Simulation summary

compound & space group & method & result \\
\hline
MgHgSn2O6 & R3, no. 146 & vdW-DF-cx & electron band mass 0.21 m0 \\
Pt4Co4Ge & I4/mmm, no. 139 & DFT (LDA) & volume 12.6 Å³/atom \\